Simulation summary

| Crystal | Space group | Method | Remark | Result |
|---|---|---|---|---|
| AgMn2FeTe4 | P2221 | r2SCAN | - | magnetic moment 0.0 μB/atom |
| Mn2Ge | Fm-3m | r2SCAN | - | theoretical minimum direct energy gap 1.00 eV |
| Sr2NiSbO6 | I4/m | r2SCAN | the magnetic order is undecided | magnetic moment 0.0 μB/atom |
| Mn2Fe3Ti3O12 | P1 | r²SCAN+U | - | volume 11 Å³/atom |